DFT results

Within PET-OMat-S (machine-learned potential), CaPd2P2 (No. 123) is found to have a frequency of the lowest Γ-point optical mode (negative values denote imaginary frequencies) of 94.17 cm^-1.

Within r2SCAN, Al5P2As2Sb (R3m) (at 1.5 GPa) (remark: without LO-TO splitting) is found to have a highest Γ-point phonon frequency of 463 cm^-1.

Within HSE06, zinc metasilicate (ZnSiO3) (No. 38) (lattice parameters set to ZnGeO3 values) is found to have a theoretical energy band gap of 4.54 eV.

Within PET-OMat-S+D3(BJ) (machine-learned potential), Mg2AuGaSe4 (No. 121) (at 4 GPa) is found to have a volume of 23.6 Å³/atom.